compound, space group, case, theory, remark, result
diamond cubic Si, "Fd3̄m, cubic", "nearest-neighbor S_Si–Bi_Si pair, charge 0, Cs but nearly C3v symmetry, atom: the defect's S, with 3 Si as neighbours", PBEsol at r2SCAN's lattice, -, highest single-atom vibrational wavenumber in a 64-site cell with one k-point and all other atoms frozen 276 cm-1
wurtzite BeO, P63mc, "vacancy of Be next to interstitial H, charge 0, C1 symmetry, atom: the defect's H, with 1 O as neighbours", DFT-r2SCAN, a nearby empty level may soften the modes too much, highest single-atom vibrational wavenumber with all other atoms frozen 3266 cm-1; Einstein wavenumber along the intermediate principal axis (all other atoms fixed) 1004 cm-1; single-atom vibrational frequency in the softest direction with all other atoms frozen 814 cm-1
β-Ga2O3, C2/m, "Al on Ga's site next to Si on Ga's site, charge +1, at a 6-fold site of Ga and a 4-fold site of Ga, Cs symmetry, atom: the defect's Al, with 6 O as neighbours", DFT-r2SCAN, -, highest single-atom vibrational wavenumber with all other atoms frozen 448 cm-1; Einstein wavenumber along the intermediate principal axis (all other atoms fixed) 406 cm-1; single-atom vibrational frequency in the softest direction with all other atoms frozen 392 cm-1
cubic Y2O3, Ia-3, "Al on Y's site next to Si on Y's site, charge +1, C1 symmetry, atom: the defect's Al, with 5 O as neighbours", DFT-r2SCAN, -, highest single-atom vibrational wavenumber with all other atoms frozen 448 cm-1; Einstein wavenumber along the intermediate principal axis (all other atoms fixed) 410 cm-1; single-atom vibrational frequency in the softest direction with all other atoms frozen 303 cm-1
2H-WSe₂, -, "nearest-neighbor Cl_Se–Cl_Se pair, 2H polytype, at the measured lattice, charge 0, D3h symmetry, atom: one of the defect's two Cl, with 3 W as neighbours", DFT-HSE06, the structure may be metastable in r2SCAN, highest single-atom vibrational wavenumber with all other atoms frozen 252 cm-1
zinc-blende BN, -, "nearest-neighbor Si_B–C_B pair, charge 0, Cs symmetry, atom: the defect's C, with 3 N and 1 Si as neighbours", RPBE at r2SCAN's lattice, -, highest single-atom vibrational wavenumber with all other atoms frozen 979 cm-1
HfZrO₄, "Pc, monoclinic", "point defect S_O, polar orthorhombic phase, Hf and Zr in alternate (001) planes, charge -1, at a 3-fold site of O, C1 symmetry, atom: the defect's S, with 2 Zr, 2 Hf and 5 O as neighbours", PBEsol at r2SCAN's lattice, -, highest single-atom vibrational wavenumber with all other atoms frozen 475 cm-1
2H-AlN, -, "nearest-neighbor C_N–B_Al pair, charge 0, C1 but nearly Cs symmetry, atom: the defect's C, with 1 B and 3 Al as neighbours", DFT-r2SCAN, -, highest single-atom vibrational wavenumber with all other atoms frozen 715 cm-1; Einstein wavenumber along the intermediate principal axis (all other atoms fixed) 606 cm-1; single-atom vibrational frequency in the softest direction with all other atoms frozen 499 cm-1